First-principles data

Sn3ZnO4 (space group Amm2) by PBE+D3 => average electron effective mass 0.40 m_e
PbSiGe2(11-20) (space group R3m), film 4.2 angstroms in thickness by PBE => VBM depth below vacuum 4.6 eV
Sc3Y2AlN6 (space group C2) by r²SCAN => V/N 12 Å^3/atom
Ge2SiN4 (space group P21/m) by PBE+D3(BJ) (remark: doubtful: it includes the strain energy of another functional's geometry) => enthalpy of formation -0.5 eV atom⁻¹
vacancy-ordered double perovskite caesium hexachlorogermanate, Zr_Ge, substitution level 1/4 by PBE => lattice parameter along the a axis 10.62 Å, average bond length at the dopant site (6 nearest neighbors) 2.486 Å, volume change per atom 1.125 %
Si3CGe2 (space group P3m1), neutral Ge vacancy (site 1 of 4), 36-atom cell by PBE => average displacement of first-nearest-neighbor atoms away from the defect site -0.511 Å, greatest distance moved by any host atom 0.538 Å
Sr2TiMnO6 (space group P4/mmm) by PBEsol => lattice parameter along the a axis 5.410 Å, length of lattice vector c 3.859 Å, D_calc 5.500 g/cc, average nearest-neighbour interatomic distance 2.060 Å, average nearest-neighbor distance around Sr (CN = 12) 2.713 Å
Sc4InAlGa2N8 (space group P2/m) by PET-OMAD-S (machine-learned potential) => B_0 180 GPa
NiAs-type vanadium monophosphide(10-10), film 8.1 angstroms in thickness by MS2 (remark: doubtful) => vacuum work function 4.9 eV
PbCdI4 (space group P2/m), 2D sheet, number of layers: 2 by HSE06 => calculated lowest direct bandgap 3.317 eV
YBi2O4Br (space group P4/mmm), Se_Br, substitution level 1/4 by PBEsol (remark: doubtful) => total spin moment per cell 0.228 μ_B, maximum atom-resolved spin moment 0.073 μ_B
TaNb3S4Se4 (space group P3m1) by LDA (remark: doubtful) => density of states within about 0.4 eV of the Fermi energy 0.687 states/eV per atom
GaAlN2 (space group Pmc21), Si substituting for Ga, 1 in 8 by PBE => calculated largest E_g near the Fermi energy 3.054 eV, calculated HOMO-LUMO energy gap ΔE_HL 0.000 eV
TiNbGeSi3 (space group C2) by r²SCAN => V/N 15 Å^3/atom
Ga2S2Te (space group I41md), V_S⁰, 30-atom cell, μ_i = μ_i(pure element) by PBE+D3(BJ) (remark: doubtful: it includes the strain energy of another functional's geometry) => E_form 2.5 eV
AlB2-type ThAl2 by r²SCAN+rVV10 => density of states within about 0.2 eV of the Fermi energy 0.203 states/eV per atom, average Fermi velocity 4.452 10⁵ m/s
AgCuAl2(11-20) (space group P-6m2), film 8.5 angstroms in thickness by r²SCAN+SOC => vacuum work function 4.2 eV
CuAu-ordered InAlAs2 (space group P-4m2), V_In⁰, (001) biaxial strain ε = -2.4%, 32-atom cell, relative to the pure elements by PBE (remark: doubtful: it includes the strain energy of another functional's geometry) => E_form 2.4 eV
bcc elemental mercury(001), film 3.8 angstroms in thickness by WC => γ_surf 0.3 J m⁻²
B1 lead sulphide(001), film 5.9 angstroms in thickness by PBEsol => VBM depth below vacuum 4.4 eV [lab value: PbS (Fm-3m): ionisation energy 5 eV (photoemission threshold)]
W2MoSi6 (space group C222), Nb_W, 25% Nb-doped by PW91 => calculated HOMO-LUMO energy gap ΔE_HL 0.000 eV
Cd2MoWO8 (space group P2), V_O⁰ (site 4 of 4), 24-atom cell, μ_i = μ_i(pure element) by PBE => E_form 4.0 eV
YAl2N3(10-10) (space group P-3m1), film 10.8 angstroms in thickness by PBEsol => calculated band gap 0.0 eV
SnSi2Ge3 (space group I-4m2) by PBEsol => lattice parameter along the a axis 4.046 Å, length of lattice vector c 17.20 Å